Simulation summary

Within r2SCAN+rVV10, initially bare β-Si3N4(10-10), after replacing 2 N by 3 O at 1.5 places per nm² (1.32 nm² cell) (remark: a rebuilt layer, which a real surface needn't reach) is found to have a HOMO level of the slab's upper half relative to vacuum of -6.17 eV and a lowest unoccupied eigenvalue of the upper half of the slab, aligned to the vacuum level of -3.20 eV.
NbNiAs in Pnma, #62 (r2SCAN structure, axes b < a < c) was studied in PBEsol + Boltzmann transport with a constant mean free path (remark: not checked against measurements), where its three-axis average of the transverse orbital MR at a field-mean free path product of 100 T nm equals 7.6 %, its three-axis average of the transverse orbital MR at a field-mean free path product of 1000 T nm equals 210 %, its orbital LMR at B × MFP = 100 T nm (mean of three axes) equals 4.0 % and its orbital LMR at B × MFP = 1000 T nm (mean of three axes) equals 45 %.
tetragonal P42/nmc ZrO₂ with Ca and W substituting 6.25% and 6.25% of the cations, respectively (stress-free, one quasi-random Zr28Ca2W2O64 cell) was studied in HSE06 (remark: not checked against measurements; the tetragonal cell is distorted, and is tetragonal only on average), where its tr(ε_∞)/3 equals 4.66.
Within HISS, interstitial chlorine in amorphous indium gallium zinc oxide (In:Ga:Zn = 1:3:6) (at a site where it rests at charge -1 as a chloride ion, with Cl bonded to Zn at 2.53 Å, Ga at 2.58 Å, Zn at 2.71 Å, Zn at 2.77 Å, In at 2.84 Å, Fermi level at the conduction band minimum, against ½Cl2) (remark: a learned potential made the glass; not checked against measurements; one site in one model) is found to have an E_form, charge state -1 of -1.54 eV.
Within rev-vdW-DF2//r2SCAN+rVV10, the reaction triazole → C2H2N3* + H* (by N-H scission, on the surface's metal atoms; triazole = 1,2,4-triazole) on clean (100)-oriented TiN surface (1.16 nm² cell) (remark: r2SCAN+rVV10 missed its lab check on barriers) is found to have an activation energy E_a referenced to the adsorbed state of 1.03 eV and an apparent barrier (transition state vs. separated reactants) of 0.00 eV.
The reaction AsH2* → AsH* + H* (decomposition of an adsorbed fragment; the group's H moves to a surface As atom that is three or more bonds from its site, and its As atom bonds to a surface Ga atom that is two bonds from its site) at a threefold atom at the trench's edge and the dimer atom that it bears (Ga-AsH2 and As-H) on β2 phase of the otherwise clean GaAs(001)-(2×4) surface (2.55 nm² cell) was studied in r2SCAN+rVV10 (remark: this method missed its lab check on barriers), where its activation energy E_a equals 1.34 eV and its E_a,rev equals 0.79 eV.
In on Al's site in wurtzite AlN in P63mc (in its lowest form at each charge) was studied in HSE06 (remark: not checked against measurements), where its change in defect formation energy at -1.5% volumetric strain under hydrostatic deformation, charge state 0 equals 177 meV, its change in defect formation energy at +1.5% volumetric strain under hydrostatic deformation, charge state 0 equals -172 meV, its E_form(ε_biax = -2%) − E_form(ε_biax = 0), (001) plane, q = 0 equals 329 meV, its E_form(ε_biax = +2%) − E_form(ε_biax = 0), (001) plane, q = 0 equals -321 meV, its ΔE_f (q = 0) at -1% strain under uniaxial stress along [100] equals 58 meV and its ΔE_f (q = 0) at +1% strain under uniaxial stress along [100] equals -59 meV.
gaseous SiH(NH2)3 (name: triaminosilane) was studied in B2GP-PLYP-D3(BJ)//ωB97X-D3(BJ) (remark: not checked against measurements), where its VIE equals 9.26 eV and its adiabatic IE equals 8.70 eV.
Within rev-vdW-DF2//r2SCAN+rVV10, the reaction CH3* + H* → CH4(g) (recombinative desorption) at two neighbouring rebonded atoms at a step's foot (Si-CH3 and Si-H) on otherwise uncovered (2×1) Si(001) with SB steps in the rebonded configuration (4.73 nm² cell) (remark: r2SCAN+rVV10 missed its lab check on barriers; a structure isn't fully relaxed; its electronic state is in doubt; the steps were kept buckled, though a level form with spins is lower in some methods) is found to have an activation energy E_a of 2.84 eV.
The band of the bend of OH bonded to two Al (mixed with the rock of CH3 bonded to Si; the 2nd highest in wavenumber of 3 such; 2 modes per cell) at the reacting site after the step O-H* + SiMe3Cl → O-SiMe3* + HCl on hydroxylated α-Al₂O₃(0001) surface with 15.3 bridging OH groups per nm² (1.4 nm² cell) was studied in PBEsol (remark: not checked against measurements; the product may have lower forms; rough, from few k-points), where its in-plane IR intensity per cell (x + y) equals 370 km/mol.
Within r2SCAN, a Zn atom (bonded to 4 O and 1 H; to 4 O without the defect; 1.87 Å from the defect) at interstitial H (charge -1; as H on metal; nearest metals Ga at 1.7 Å, Zn at 1.9 Å, Ga at 2.4 Å, Ga at 2.6 Å and Ga at 3.2 Å) in amorphous InGaZnO₄ cooled from the melt at 3 K/ps (remark: such values missed their lab check; a learned potential made the glass; usually not the lowest form at this charge) is found to have a ⁶⁷Zn quadrupolar coupling constant C_Q of 9.8 MHz and an asymmetry parameter of the nuclear quadrupole interaction of 0.57.
the gas-phase ligand exchange Nb((CH3)3CN)(N(CH3)2)3 + SiH2Cl2 → Nb((CH3)3CN)(N(CH3)2)2Cl + SiH2ClN(CH3)2 was studied in transition-state theory with Eckart tunneling on PW6B95-D3(BJ)//ωB97X-D3(BJ) (remark: not checked against measurements; overstated, as the saddle lies below the reactants), where its decadic logarithm of the reaction rate constant in cm³ per molecule per second at 100 °C in the high-pressure limit equals -15.8, its decadic logarithm of the reaction rate constant in cm³ per molecule per second at 200 °C in the high-pressure limit equals -15.9, its decadic logarithm of the reaction rate constant in cm³ per molecule per second at 300 °C in the high-pressure limit equals -15.9 and its decadic logarithm of the reaction rate constant in cm³ per molecule per second at 400 °C in the high-pressure limit equals -15.9.
the gas-phase reaction SiF3(OPh) → SiF3 + OPh was studied in a collision-limit estimate on PBE0-D3(BJ) (remark: not checked against measurements), where its log10 of the upper limit to the high-pressure-limit rate constant (s⁻¹) at 200 °C equals -27.3, its log10 of the upper limit to the high-pressure-limit rate constant (s⁻¹) at 300 °C equals -19.2 and its log10 of the upper limit to the high-pressure-limit rate constant (s⁻¹) at 400 °C equals -13.4.
B on Si's site next to N on C's site in 4H-SiC in P63mc (4H polytype, charge 0, on the Si site with 4 C at 1.89 to 1.90 Å and the C site with 4 Si at 1.88 to 1.90 Å, atom: B with 3 C at 1.66 Å, part of the defect) was studied in PBEsol ΔSCF on r2SCAN geometries (remark: such values missed their lab check, which had only other elements), where its B 1s core-level shift with respect to B_Si in the -1 charge state equals 1.01 eV.
Within PBEsol + Boltzmann transport with a constant relaxation time, Ca₃Al₂Si₂ in Immm, #71 (r2SCAN structure, axes a < b < c) (remark: the same calculation in r2SCAN missed its lab check on Hall coefficients for a constant mean free path; a component's sign depends on the scattering that is assumed; so anisotropic that a polycrystal's value can lie far from the mean) is found to have an ordinary R_H (B ∥ a, B → 0, 295 K) of 3.25 ×10⁻¹⁰ m³/C, an ordinary low-field Hall coefficient R_H for B ∥ b at 295 K (negative for electrons) of -1.82 ×10⁻¹⁰ m³/C, a 295 K low-field ordinary Hall coefficient (B along c, electrons negative, holes positive) of 4.85 ×10⁻¹⁰ m³/C and a direction-averaged ordinary low-field Hall coefficient R_H at 295 K (negative for electrons) of 2.10 ×10⁻¹⁰ m³/C.
Within r2SCAN, a Zn atom (bonded to 5 O; 2.53 Å from the defect) at interstitial H (charge -1; as a hydroxyl; nearest metals Zn at 2.5 Å, In at 2.6 Å, Zn at 2.6 Å, Zn at 2.9 Å and Zn at 3.0 Å) in In-Ga-Zn oxide (amorphous, 1:1:2 metal atomic ratio) (remark: not checked against measurements; a learned potential made the glass; it may ionize in a larger cell; metals trap two of the electrons, and in HSE06 such forms are almost never as stable as charge +1; includes a lasting rearrangement of the glass; without the cell's charged background, about 0.2 eV higher per unit of positive charge; with the core hole its sign may differ) is found to have a ΔE_B(Zn 1s, initial state) with respect to the pristine-film Zn average of -0.39 eV and a Zn 1s binding energy shift without final-state effects, relative to the same atom in the absence of the defect of -0.14 eV.
XeF₂ adsorbed on the hydroxylated bixbyite Y₂O₃ (111) surface (3.1 bridging OH nm⁻²) (coverage 0.52 per nm², reacted: split into Xe (on Y) and 2 × F (on Y), 2 Xe-F bonds opened) was studied in r2SCAN+rVV10 (remark: not checked against measurements; other products may be lower), where its reactive adsorption energy E_ads vs. gas-phase adsorbate (more negative = stronger binding) equals -3.92 eV.
Within r2SCAN+rVV10, benzotriazole adsorbed on bare RuAl(110) (coverage 1.00 per nm², intact) is found to have a surface deformation energy of 0.53 eV, an adsorbate strain energy (distortion/interaction analysis) of 1.56 eV, an adsorbate-surface interaction energy relative to the deformed fragments of -4.81 eV and a nonlocal vdW term of the adsorption energy of -0.78 eV.
Within rev-vdW-DF2, the band of the O-H stretch of OH bonded to three Zn (2 modes per cell) at the reacting site before the step O-H* + SiMe3(NMe2) → O-SiMe3* + HNMe2 on hydroxyl-covered wurtzite-type ZnO(0001) with 5.6 bridged OH groups per nm² (1.1 nm² cell) (remark: the slab has an unscreened polarization field) is found to have a mean internuclear distance r of the bonds taking part in the stretch of 0.972 Å.
The complex formed by Mg replacing Ga and a F interstitial defect (Mg_Ga–Fᵢ) in wurtzite gallium(III) nitride (in its lowest form at each charge) was studied in DD-r2SCAN (remark: not checked against measurements), where its defect relaxation volume in charge state -2 at E_F = E_VBM equals 11.6 Å^3, its relaxation volume of the defect with charge -2, electron chemical potential at the CBM equals -0.4 Å^3, its dE_f/dε_∥ ((001) biaxial strain, tension positive, charge state -2, E_F = E_VBM) equals -173 meV/%, its lowest slope of formation energy vs. tensile strain among defect orientations, uniaxial stress along [100], charge -2, Fermi level at the valence band maximum equals -63 meV/% and its formation energy change per unit tensile strain under [100] uniaxial stress, highest value over orientations, q = -2, E_F at the valence band maximum equals -56 meV/%.
Within r2SCAN, an In atom (neighbours O at 2.06, 2.06, 2.20, 2.23 and 2.28 Å; nearest metal Zn at 2.98 Å; 7.25 Å from the defect) at an O vacancy holding one H (charge 0; as H on metal; the missing O was bonded to 2 In and 2 Zn; nearest metals Zn at 1.9 Å, In at 2.1 Å, In at 2.3 Å, Zn at 2.4 Å and Ga at 2.7 Å) in In-Ga-Zn oxide (amorphous, 2:1:2 metal atomic ratio) (remark: a learned potential made the glass; it may ionize in a larger cell; this form is never the stable one in HSE06) is found to have a s-channel spin population in the atom's projector augmented-wave sphere of 0.003 electrons, an atomic p spin population (PAW sphere) of 0.001 electrons and a d spin density integrated over the atom's PAW sphere of 0.000 electrons.
Within HSE06 on r2SCAN+rVV10 geometries, tetragonal P42/nmc HfO₂ with Sc and Ta substituting 3.12% and 3.12% of the cations, respectively (stress-free, one quasi-random Hf30ScTaO64 cell) (remark: not checked against measurements) is found to have a ΔE_HOMO relative to the polar Pca2_1 phase, aligned at the anions of -0.16 eV and a conduction band minimum relative to that of the polar Pca21 phase (aligned at the anions) of 0.12 eV.
Within transition-state theory on ωB97M-V//r2SCAN+rVV10, the ligand transfer F* + BCl3 → Cl* + BFCl2, which hands Cl to a top Si atom (originally bonded to 3 O and 1 F) on α-cristobalite SiO2(101) with 4.9 F per nm² (1.63 nm² cell) (remark: r2SCAN+rVV10 missed its lab check on barriers) is found to have a log10 of the rate per vacant site in s⁻¹ for barrier crossing from the gas phase, 1 Torr and 150 °C of -12.6, a log10 of the rate per vacant site in s⁻¹ for barrier crossing from the gas phase, 1 Torr and 250 °C of -10.0, a log10 of the rate per vacant site in s⁻¹ for barrier crossing from the gas phase, 1 Torr and 350 °C of -8.2, a log10 k (k in s⁻¹) at 150 °C, starting from the adsorbed state of -5.5, a log10 k (k in s⁻¹) at 250 °C, starting from the adsorbed state of -2.3 and a log10 k (k in s⁻¹) at 350 °C, starting from the adsorbed state of -0.2.
monoclinic (P21/c) ZrO2 with Y on 3.12% of the cation sites, Sc on 3.12% of the cation sites and compensating vacancies on 1.56% of the O sites (stress-free, one quasi-random Zr30YScO63 cell) was studied in r2SCAN (remark: not checked against measurements), where its min(a_pc, b_pc, c_pc) equals 5.167 Å, its intermediate edge length of the pseudocubic cell equals 5.231 Å and its longest pseudocubic lattice parameter equals 5.329 Å.
Within r2SCAN+rVV10, ZnEt2 adsorbed on amorphous HfO2 with 6.7 F per nm² (coverage 0.84 per nm², intact) (remark: one small patch, and a learned potential made the glass; the surface is metastable, as it has a lower form; a bond of the surface opens) is found to have a surface deformation energy of 0.39 eV, an adsorbate strain energy (distortion/interaction analysis) of 0.47 eV, an adsorbate-surface interaction energy relative to the deformed fragments of -2.08 eV and a nonlocal vdW term of the adsorption energy of -0.55 eV.
Within harmonic transition-state theory on r2SCAN+rVV10//rev-vdW-DF2, cyclo[C(CH₂CH₃)(SiCl)CHCHCHCH]* + * → cyclo[C(CH₂CH₃)(Si)CHCHCHCH]* + Cl* on NiSi(111) (Ni/Si-terminated) (remark: the same calculation in rev-vdW-DF2 missed its lab check on barriers; the surface itself rearranges; the barrier may be too low, as DFT didn't follow the whole path) is found to have a base-10 logarithm of the forward reaction rate constant in s⁻¹ at 200 °C of 7.3, a base-10 logarithm of the forward reaction rate constant in s⁻¹ at 300 °C of 8.2, a base-10 logarithm of the forward reaction rate constant in s⁻¹ at 400 °C of 8.8 and a lg(k_rev/s⁻¹) at 300 °C, site-normalised, unit coverages of 2.4.
Within transition-state theory on r2SCAN+rVV10, tetrakis(dimethylamido)hafnium adsorbed on a full inhibitor layer of trimethoxy(propyl)silane (bound by Si(nPr)(OMe)3 → SiC6H15O3* + ½ H2; 1.9 per nm²) on clean Ru(0001) (1.57 nm² cell) (remark: not checked against measurements; with estimated vibrations) is found to have an Arrhenius activation energy of molecular desorption at 250 °C of 0.67 eV, a log₁₀ of the Arrhenius prefactor for desorption of the intact molecule, in s⁻¹, at 250 °C of 19.1, a log10 of the molecular desorption rate constant in s⁻¹ at 150 °C of 11.0 and a log10 of the molecular desorption rate constant in s⁻¹ at 250 °C of 12.6.
A surface Al atom (bonded to 6 Ni and 2 Al, and to N of the adsorbate; 0.2 Å above the adsorbate-free surface's top heavy atom) beside intact adsorbed tBuNH2 on NiAl(110) (clean surface) (coverage 1.08 per nm²) was studied in RPBE ΔSCF on r2SCAN+rVV10 geometries (remark: its lab check passed, but had no case like this; its calibration, in a metal, may not carry over), where its Al 2p3/2 core-electron binding energy (CEBE) from E_F on a scale anchored to one measured line equals 72.84 eV.
tetragonal (P42/nmc) Hf0.5Zr0.5O2 with La on 18.8% of the cation sites and compensating vacancies on 4.69% of the O sites (stress-free, one quasi-random Hf13Zr13La6O61 cell) was studied in r2SCAN+rVV10 (remark: the tetragonal cell is distorted, and is tetragonal only on average; nearer to cubic than to tetragonal), where its average effective coordination number of O equals 3.3 and its average length of bonds to O equals 2.168 Å.
Within LAK + defect scattering theory, N substituting for Si in an off-center position in pentatungsten trisilicide (W₅Si₃) in I4/mcm, #140 (the 8h Si site) (remark: not checked against measurements; spin-orbit coupling would change it; another form has nearly the same energy) is found to have an average residual resistivity per at.% over crystal directions, dilute limit of 49.7 μΩ cm per at.%.
the second transition state in the aqueous oxidation of the Si-H bond of SiHF2-H by HO2⁻ (3 further explicit waters, etchant at 1 mol/L, multistep oxidation; at this point: 2 H transfers) was studied in ωB97M-V/SMD//B3LYP-D4, where its Si-H Wiberg bond order (bond to the leaving group) equals 0.86, its IAO-derived charge of the silicon center equals 1.45 e and its q_IAO(leaving H) equals -0.23 e.
the gas-phase dissociative electron attachment e⁻ + GaMe(nPr) → GaMe + nPr⁻ was studied in ωB97M-V//ωB97X-D3(BJ) (remark: not checked against measurements), where its E_th (thermochemical, 0 K) equals 1.25 eV.